We ran r2SCAN+rVV10 on the reaction O-Mg(C5H5)* + H2O → O-Mg(OH)* + CpH (co-reactant's ligand exchange; following O-H* + MgCp2 → O-Mg(C5H5)* + CpH; the grafted Mg is bonded to two O and one OH of the surface) on monoclinic HfO₂(1̄11) hydroxylated to 2.3 terminal OH/nm² and 2.3 bridging OH/nm² (in-plane supercell area of 1.31 nm²) and found that its ZPE correction to E_ads (before reaction) is 0.12 eV and its zero-point energy correction to the reaction energy (separated reactants to separated products) is 0.08 eV.

When the reaction O-SiH2(NHtBu)* + NH2 → O-SiH(NHtBu)* + NH3 (hydrogen abstraction by a radical; following O-H* + SiH2(NHtBu)2 → O-SiH2(NHtBu)* + tBuNH2; the grafted Si is bonded to one O of the surface) on (101)-oriented alpha-cristobalite SiO₂ with a silanol number of 4.9 OH/nm2 (all single silanols) (in-plane supercell area of 1.63 nm²) is calculated with r2SCAN+rVV10 (remark: no other adsorption site was searched), the ZPE correction to E_ads (before reaction) is 0.09 eV.

When the ligand transfer Cl* + Ga(CH3)3 → CH3* + GaCl(CH3)2, which hands CH3 to a top Mg atom (originally bonded to 5 Cl) on MgCl2(10-14) (1.56 nm² cell) is calculated with r2SCAN+rVV10, the zero-point energy correction to the pre-reaction adsorption energy is 0.05 eV and the zero-point energy correction to the reaction energy, from separated reactants to separated products is 0.00 eV.

We ran r2SCAN+rVV10 on the etch step (*N)2(*NH)SiF + Cl(g) → (*N)2SiClF + *NH• (Cl• breaking the Si-N back bond (to *NH), from the Si side) on (0001)-oriented β-Si₃N₄ with a mixed surface termination of F (6.0 per nm²) and NH (6.0 per nm²) (surface area of 1.50 nm² per cell) (remark: the gas has taken charge in one state, which semilocal DFT tends to put too low; without the halogen atom's spin-orbit coupling) and found that its zero-point energy correction to the pre-reaction adsorption energy is 0.01 eV.